| compound | symmetry | system | theory | result |
|---|---|---|---|---|
| YMgPdGe₂ | I4̄m2, tetragonal | - | DFT-r2SCAN | density 6.44 g/cm³; cohesive energy 4.30 eV/atom; states at Fermi level 0.22 per eV per atom |
| Th(SO₄)(SeO₄) | I4̄m2, tetragonal | - | DFT-r2SCAN | density 5.10 g/cm³; cohesive energy 5.00 eV/atom |
| TaV3Ru2B4 | Amm2 | no spin | DFT-r2SCAN | density 9.20 g/cm³; cohesive energy 6.59 eV/atom; states at Fermi level 0.846 per eV per atom |
| GdMgGa | P6̄2m, hexagonal | - | DFT-r2SCAN | density 6.06 g/cm³; energy above competing phases -53 meV/atom; cohesive energy 3.39 eV/atom; states at Fermi level 0.14 per eV per atom |
| caesium difluorophosphate | I4₁md, tetragonal | - | r2SCAN+rVV10 | density 3.53 g/cm³; energy above competing phases 28 meV/atom; cohesive energy 4.70 eV/atom |
| Dy₃ScS₆ | R3, rhombohedral | - | DFT-r2SCAN | density 4.99 g/cm³; energy above competing phases 33 meV/atom |
| chromium antimonate | I4₁md, tetragonal | - | DFT-PBE | density 5.90 g/cm³; energy above competing phases -3 meV/atom; cohesive energy 4.83 eV/atom; states at Fermi level 0.03 per eV per atom |
| Mn₄Al₁₁ | P1̄, triclinic | - | DFT-r2SCAN | density 4.02 g/cm³; energy above competing phases 9 meV/atom; cohesive energy 3.72 eV/atom; states at Fermi level 0.30 per eV per atom |